1. zinc-blende SiC, vacancy-assisted diffusion of substitutional Se on Si sites, path: the lowest for long-range travel, charge +1: r2SCAN (remark: not checked against measurements) minimum eigenvalue of ΔPij = Pij(saddle) − ⟨Pij(ground state)⟩, averaged over orientations, P being the elastic dipole tensor (positive for expansion) 2.6 eV, second-largest eigenvalue of the migration dipole tensor P_sad − ⟨Pgs⟩, ground state averaged over its orientations, positive sign for dilation 17.9 eV, ΔP_max, largest principal elastic dipole of the transition state after subtracting the orientation-averaged ground-state dipole (positive for dilatation of the crystal) 23.4 eV
2. β-Si3N4(0001) with 6.0 NH2 and 6.0 NH per nm², band of the scissor of NH2 bonded to Si (one mode per cell) at the reacting site before the step N-HfCl2(NH2)* + NH3 → N-HfCl(NH2)2* + HCl (earlier: HfCl4 binds at N-H and loses Cl as HCl, then NH3 replaces the grafted group's Cl with NH2, releasing HCl), 1.5 nm² cell: rev-vdW-DF2 (remark: such values missed their lab check in r2SCAN+rVV10) harmonic vibrational wavenumber ν̃ 1553 cm⁻¹
3. Pd at the Cu(111)/N-terminated wurtzite AlN(000-1) coincidence interface, one solute atom per 0.72 nm², with AlN strained -2.2% and -2.2% to fit a 13:9 surface-cell match at 13.9° rotation: PBEsol (remark: the same calculation in r2SCAN missed its lab check; an idealized interface, with no sites tried inside the AlN; the cell's two interfaces act on each other across the thin layer; the fracture surfaces are metastable; the conductor would break within itself first) solute-induced change in the work of separation per solute atom in the Rice-Wang model, solute on the Cu side after fracture (negative = embrittling) -0.29 eV
4. amorphous gallium zinc oxide with an atomic Ga:Zn ratio of 5:1, O atom (neighbours Ga at 1.84 Å (which has 4 O), Ga at 1.92 Å (5 O), Ga at 1.97 Å (5 O)), no defects, quench no. 3, restructured to lower energy, spectral broadening 1 eV, energy calibration based on the experimental peak position of ZnO: r2SCAN with a full core hole (remark: such values missed their lab check; a learned potential made the glass) onset energy of the oxygen K-edge NEXAFS spectrum at the 0.25 Mb level 532.79 eV, O K-edge XAS centroid (528–548 eV) 538.80 eV, energy of the sole O K-edge XANES peak 535.0 eV
5. bare, distorted (100) surface of cubic TaN, Si atom (bonded to O and 3 C) of intact adsorbed SiMe3(OMe), coverage = 0.65/nm2: PBEsol ΔSCF on r2SCAN+rVV10 geometries (remark: not checked against measurements; the thin slab distorts; the surface is metastable, as it has a lower form; the slab is probably too thin, so it may be 0.4 eV off; at best metastable, as a reacted form is lower; the hole is probably overscreened in this small cell) core-level Si 2p3/2 binding-energy shift (relative to Si bonded to O and 3 C in gaseous SiMe3(OMe), after adding the adsorbate-free surface's work function) -0.23 eV
6. a shorted capacitor of polar (Pca21) ZrO2 (001) between Mo(110) electrodes, 8 cation planes thick, bcc Mo strained to fit the film, abrupt single-domain model, polarization counted from cubic fluorite, with 1 O added for each outermost cation at its top interface, polarized away from the top interface: r2SCAN+rVV10 (remark: not checked against measurements) internal electric field along the film normal (positive along the polarization) -1.7 MV/cm
7. Ti_Mo at the coincidence interface of tetragonal MoSi2(110) with 3C-SiC(111) terminated by Si, substitutional at the most loosely packed Mo site, 0.71 nm² per solute, 4:9 supercell matching, rotation 0.1°, in-plane strain in SiC of -2% and -2.3%: r2SCAN (remark: not checked against measurements; an idealized interface, with no sites tried inside the SiC) E_seg vs. substitutional solute in bulk MoSi2 (E_seg < 0: segregation favored) -0.91 eV
8. W2C (No. 162), Sc diffusion by exchange with a vacancy, W-site species + V_W pair, chemical-potential range cut off by elemental precipitation or spontaneous vacancies, stability against other compounds not imposed: optB86b-vdW on r2SCAN geometries (remark: the same calculation in r2SCAN missed its lab check; diffusion in real samples may be far faster) Ea for diffusion, equilibrium cv, W-rich 4.74 eV, Ea for diffusion, equilibrium cv, C-rich 4.66 eV
9. amorphous In-Ga-Zn oxide (In:Ga:Zn = 3:2:1), O atom (bonded to 2 In and 1 Ga; 3.88 Å from the defect) at interstitial H (charge -1; as H on metal; nearest metals Ga at 1.7 Å, Zn at 1.7 Å, Ga at 2.4 Å, In at 2.9 Å and In at 2.9 Å): LAK on r2SCAN geometries (remark: such values missed their lab check; a learned potential made the glass; usually not the lowest form at this charge; the sign means little, as η is near 1) C_Q(¹⁷O) -3.45 MHz
10. Ga segregant at the N-terminated Mo(110)/TiN(111) coincidence interface, one solute atom per 0.98 nm², with TiN strained 0.2% and -2.7% to fit a 14:13 surface-cell match at 0.8° rotation: r2SCAN (remark: not checked against measurements; an idealized interface, with no sites tried inside the TiN; the fracture surfaces are metastable) ΔE_seg (free surface) for a solute moving from a bulk Mo substitutional site onto the Mo fracture surface, negative if bound -1.57 eV
11. gaseous Se(vinyl), name: vinylselenium: binary-encounter-Bethe (BEB) theory on G0W0 levels//ωB97X-D3(BJ) (remark: not checked against measurements) total electron ionization cross section at 10 eV 0.325 Å², total electron ionization cross section at 12 eV 1.05 Å², total electron ionization cross section at 15 eV 2.47 Å², total electron ionization cross section at 20 eV 4.66 Å², total electron ionization cross section at 30 eV 7.58 Å², total electron ionization cross section at 50 eV 9.56 Å²
12. S-doped BP (F-43m, 6.7×10²⁰ cm⁻³, 1.56% of P sites substituted), periodically repeated neutral dopants, lattice constants fixed at the undoped r2SCAN values, no SOC: r2SCAN (remark: not checked against measurements) dopant-induced VB edge shift (host-core reference) -0.038 eV, retained spectral weight at the valence band maximum (VBM) 99 %, S contribution to the valence band maximum 0.4 %, ΔEC on doping (host-core aligned) -0.057 eV, CBM spectral weight 98 %, proportion of the CBM wavefunction residing on S 2.6 %